Q: What does r2SCAN give for H trapped at a vacancy of Ta in Ta4N5 [I4/m] (H next to 1 N)?
A: The lowest of the three local vibrational mode energies of H (host atoms fixed) is 89 meV, the H vibrational energy ħω (middle of three modes, frozen host lattice) is 124 meV and the highest vibrational mode energy ħω of H (host atoms fixed) is 377 meV.